Calculated properties

| Compound | Case | Theory | Remark | Result |
|---|---|---|---|---|
| bare (111) slab of bixbyite-phase In2O3 | surface In atom (bonded to 5 O, and to Cl of the adsorbate; 1.0 Å below the adsorbate-free surface's top heavy atom; one of 2 alike) beside the adsorbed product of the step HfCl4 → HfCl3* + Cl*, coverage 0.56 × 10¹⁴ cm⁻² | r2SCAN+rVV10 | the product may have lower forms | smallest bonded In–O distance 2.10 Å; maximum In–O bond length 2.25 Å; surface–adsorbate In–Cl bond length 2.63 Å |
| bare amorphous InGaZnO4 | surface In atom (bonded to 3 O, and to C of the adsorbate; 0.5 Å below the adsorbate-free surface's top heavy atom) beside reacted (3-dimethylaminopropyl)dimethylindium (split into C6H15InN (on O) and CH3 (on In)), coverage 0.86 per nm² | r2SCAN+rVV10 | one small patch, and a learned potential made the glass; other products may be lower | smallest bonded In–O distance 2.02 Å; maximum In–O bond length 2.16 Å; surface–adsorbate In–C bond length 2.17 Å |